r²SCAN predicts that RhRuScY in P4mm has a density of states at the Fermi energy of 0.48 per eV per atom.
r²SCAN predicts that Ag₂Mg₄Ca in P4₂/mnm has a density of states at the Fermi energy of 0.39 per eV per atom.